| crystal | symmetry | theory | remark | computed electronic band gap [eV] |
|---|---|---|---|---|
| Tl2HgO2 | C2/m | an optimally tuned hybrid with spin-orbit coupling | - | 1.74 |
| ferroelectric CsH2AsO4 | - | HSE06 | - | 6.06 |
| TaHfBa2O6 | Fm-3m | r2SCAN | - | 0.00 |
| CrInRbF4 | Cm | r²SCAN+U | - | 2.46 |
| Ir3CuSiS7 | P63 | r2SCAN | - | 0.00 |
| Bi2PtPdLa2 | P-4m2 | HSE06 | - | 0.27 |
| SnPb2F6 | Fmm2 | r2SCAN | - | 3.45 |
| SnCuF6 | P-1 | HSE06 | - | 4.45 |
| HoLiS2 | R-3m | HSE06 | 4f levels left out | 2.81 |
| H30Si14C6O25 | P321 | an optimally tuned hybrid | - | 10.57 |
| Ag2Na2SiS4 | Fddd | HSE06 | - | 2.50 |
| Ca2BC3N3 | Cm | r²SCAN+rVV10 | - | 0.88 |